First-principles data

Si-OH/Ge-H-terminated Si0.5Ge0.5(100), every dimer having OH on its Si and H on its Ge, on alternate sides of the row, reaction OH* + aniline → NHPh* + H2O, 1.22 nm² supercell, gas pressure 10 Pa by transition-state theory on r2SCAN+rVV10 (remark: not checked against measurements; one random arrangement of the alloy) => log10 of the prefactor of desorption of the gaseous product in s⁻¹ (250 °C) 16.0
amorphous SiO2 with 4.1 OH per nm², reaction O-H* + Ru(EtCp)2 → O-Ru(EtCp)* + EtCpH (Ru(EtCp)2 = bis(ethylcyclopentadienyl)ruthenium) at a full inhibitor layer of acetylacetone (enol) (bound by Hacac → C5H7O2* + H*; 0.7 per nm²), 1.45 nm² cell, gas at 10 Pa by transition-state theory on r2SCAN+rVV10 (remark: not checked against measurements; one patch of a glass that a learned potential made; the slab has a lower form; with estimated vibrations) => log10 of the prefactor of desorption of the gaseous product in s⁻¹ (250 °C) 20.5
bare Mo(110), reaction [C5H13O2Si]* + Mo(CO)6 → [C5H13O2Si]Mo(CO)5* + CO at a full inhibitor layer of trimethoxy(propyl)silane (bound by Si(nPr)(OMe)3 → SiC5H13O2* + CH2O* + ½ H2; 2.0 per nm²), 1.54 nm² cell, gas at 10 Pa by transition-state theory on r2SCAN+rVV10 (remark: not checked against measurements; with estimated vibrations) => log10 of the prefactor of desorption of the gaseous product in s⁻¹ (250 °C) 19.0, log10 of the rate constant of desorption of the gaseous product in s⁻¹ (250 °C) -1.7
amorphous TiO2 surface with an OH density of 4.1 nm⁻², reaction [C4H9O3P]H* + Ru(EtCp)2 → [C4H9O3P]Ru(EtCp)* + EtCpH (Ru(EtCp)2 = bis(ethylcyclopentadienyl)ruthenium) at a full inhibitor layer of butylphosphonic acid (bound by BuPO3H2 + OH* → PC4H10O3* + H2O; 3.4 per nm²), 1.46 nm² supercell, gas pressure 10 Pa by transition-state theory on r2SCAN+rVV10 (remark: not checked against measurements; one patch of a glass that a learned potential made; with estimated vibrations) => log10 of the prefactor of desorption of the gaseous product in s⁻¹ (250 °C) 18.9, log10 of the rate constant of desorption of the gaseous product in s⁻¹ (250 °C) 6.1
hydroxylated m-ZrO2(-111) with 4.5 × 10¹⁴ bridging OH/cm², reaction [C4H10O3P]H* + Hf(NMe2)4 → [C4H10O3P]Hf(NMe2)3* + HNMe2 (Hf(NMe2)4 = tetrakis(dimethylamido)hafnium) at a full inhibitor layer of butylphosphonic acid (bound by BuPO3H2 + OH* → PC4H10O3* + H2O; 4.5 per nm²), less one molecule per cell,, 1.33 nm² supercell, gas pressure 10 Pa by transition-state theory on r2SCAN+rVV10 (remark: not checked against measurements; a chelated product may be lower; the reference layer relaxed to a lower form; with estimated vibrations) => log10 of the prefactor of desorption of the gaseous product in s⁻¹ (250 °C) 15.5, log10 of the rate constant of desorption of the gaseous product in s⁻¹ (250 °C) 7.2
clean (0001) facet of Ru, reaction [C5H6O2]H* + Hf(NEtMe)4 → [C5H6O2]Hf(NEtMe)3* + HNEtMe (Hf(NEtMe)4 = tetrakis(ethylmethylamido)hafnium) at a full inhibitor layer of acetylacetone (enol) (bound by Hacac → C5H7O2* + ½ H2; 2.5 per nm²), 1.57 nm² supercell, gas pressure 10 Pa by transition-state theory on r2SCAN+rVV10 (remark: not checked against measurements; with estimated vibrations) => log10 of the prefactor of desorption of the gaseous product in s⁻¹ (250 °C) 20.3, log10 of the rate constant of desorption of the gaseous product in s⁻¹ (250 °C) 11.4